First-principles data

[rev-vdW-DF2] SiHBr3 adsorbed on Si-terminated ZrSi2(021) (axes c < a < b): zero-point energy change on adsorption = -0.01 eV, net Bader charge on the adsorbate = -0.08 e, work function change on adsorption (one adsorbate per 0.92 nm²) = -0.16 eV, highest harmonic wavenumber of the adsorbate = 2116 cm-1
[PBEsol ΔSCF on r2SCAN+rVV10 geometries] hydroxylated w-ZnO(0001) with a bridging OH coverage of 5.6 nm⁻², O atom (bonded to C; 3.7 Å above the adsorbate-free surface's top heavy atom; one of 3 alike) of intact adsorbed Mo(CO)6, adsorbate coverage of 0.92 per nm² (remark: its lab check passed, but had no case like this; the slab has an unscreened polarization field; the slab's own field lowers the top's lines by roughly 0.2 eV against the substrate's; a bond of the surface opens): core-level O 1s binding energy (from the vacuum level of the adsorbate-free surface, calibrated to one measured line) = 536.28 eV, core-level O 1s binding-energy shift (relative to the substrate's own line) = 2.75 eV
[ωB97M-V/SMD//B3LYP-D4] the aqueous oxidation of the Si-H bond of SiH(GeH3)(OH)-H (a cluster model of SiGe) by HO2⁻, 3 further explicit waters, etchant at 1 mol/L, multistep oxidation (remark: this method missed its lab check; probably too high, as this functional overestimates saddles with a long O-O bond): Gibbs energy of the second transition state relative to the separated reactants (H-O forms, Si-H breaks, O-O breaks and H transfer, 25 °C) = 52.3 kJ/mol
[HSE] wurtzite aluminium nitride, vacancy–gallium complex (V_N–Ga_Al), total spin moment of 1 μB in the 0 charge state and 0 μB in the -1 charge state, with a metastable structure in the 0 charge state (remark: such values missed their lab check): relaxation energy (charge 0, from the geometry of charge -1) = 0.80 eV, Huang Rhys factor (charge 0, from the geometry of charge -1) = 15, effective phonon energy (charge 0, along the 0/-1 configuration coordinate) = 44 meV, relaxation energy (charge -1, from the geometry of charge 0) = 0.77 eV, Huang Rhys factor (charge -1, from the geometry of charge 0) = 14, effective phonon energy (charge -1, along the 0/-1 configuration coordinate) = 46 meV
[rev-vdW-DF2] the reaction Ru(PhEt)* → Ru(cyclo[C(CH2CH2)CHCHCHCHCH])* + H* on Ru(10-15) precovered with 13.3 O per nm², 1.35 nm² cell, PhEt: ethylbenzene (remark: this method missed its lab check on clean surfaces' barriers; the surface itself rearranges; the search may have missed a lower arrangement of the layer): activation barrier from the adsorbed reactant = 2.22 eV
[RPBE//rev-vdW-DF2] Ti(CH3)Cl3(a) → Ti(CH3)Cl2(a) + Cl(a) on the Al-terminated (110) face of Al3Ti: activation barrier from the adsorbed reactant = 0.40 eV, energy of the transition state relative to the gas-phase reactant = -0.52 eV
[r2SCAN-D4/SMD//B3LYP-D4] aqueous cleavage of the Si-O bond of Si(OH)3-OB(OH)2 (a cluster model of borosilicate glass) by HO2⁻ (keeping its O-O bond), associative attack at 1 molar etchant, with 3 more water molecules included explicitly (remark: this method missed its lab check): Gibbs energy barrier at 25 °C (largest rise from the reactants or any minimum reached first) = 57.0 kJ/mol, log10 of the Eyring rate per bond in s⁻¹ (25 °C, 1 mol/L of etchant) = 2.8
[DD-PBE0 on HSE06 geometries] α-quartz SiO2 [P3221], interstitial Ir, charge 0, spin 1/2, about C1 symmetry, nucleus: Si with 4 O at 1.64 to 2.03 Å and 1 Ir at 2.25 Å, 2.25 Å from the atom with the most spin (remark: the isotropic part lacks core polarization): isotropic ²⁹Si hyperfine coupling a = 43.2 MHz, axial ²⁹Si hyperfine coupling b (A∥ = a + 2b) = 1.32 MHz
[RPBE//rev-vdW-DF2] acac loss from adsorbed RhO(acac), giving RhO* + acac*, on Rh(100), acac: acetylacetonate (remark: this method puts whole depositions too far uphill): reaction energy (each species adsorbed separately) = 0.21 eV
[DD-PBE0 on HSE06 geometries] ferroelectric orthorhombic hafnium dioxide, substitutional magnesium impurity at the hafnium site (Mg_Hf), charge -1, spin 1/2, about C1 symmetry, nucleus: Hf with 7 O at 2.02 to 2.24 Å, 2.24 Å from the atom with the most spin (remark: this charge is never the stable one; the electron may be partly the host's own; the isotropic part lacks core polarization): isotropic ¹⁷⁷Hf hyperfine coupling a = -15.6 MHz, axial ¹⁷⁷Hf hyperfine coupling b (A∥ = a + 2b) = 0.31 MHz
[transition-state theory with Eckart tunneling on r2SCAN-D4//ωB97X-D3(BJ)] oxidative addition of CH3CH2I to Rh(C2H4)2(acac) in the gas phase, giving Rh(C2H4)2(C2H5)(acac)I, acac: acetylacetonate (remark: the same calculation in ωB97M-V missed its lab check on rates; may be far slower at low pressure; backside and radical paths weren't searched): log10 of the rate constant in cm³ molecule⁻¹ s⁻¹ (100 °C, high-pressure limit) = -31.5, log10 of the rate constant in cm³ molecule⁻¹ s⁻¹ (200 °C, high-pressure limit) = -28.0, log10 of the rate constant in cm³ molecule⁻¹ s⁻¹ (300 °C, high-pressure limit) = -25.8, log10 of the rate constant in cm³ molecule⁻¹ s⁻¹ (400 °C, high-pressure limit) = -24.1
[r2SCAN ΔSCF] amorphous oxide with a metal composition of In:Ga:Zn = 3:2:1, Ga atom (neighbours O at 1.88, 1.94, 1.99, 2.14 and 2.19 Å; H at 1.73 Å; nearest metal In at 2.89 Å; 1.73 Å from the defect) at interstitial H (charge -1; as H on metal; nearest metals Ga at 1.7 Å, Ga at 1.9 Å, Ga at 2.8 Å, Ga at 2.9 Å and In at 3.3 Å) (remark: not checked against measurements; a learned potential made the glass; usually not the lowest form at this charge; without the cell's charged background, about 0.2 eV higher per unit of positive charge): core-level Ga 2p binding-energy shift (relative to its element's mean in the defect-free film) = -0.33 eV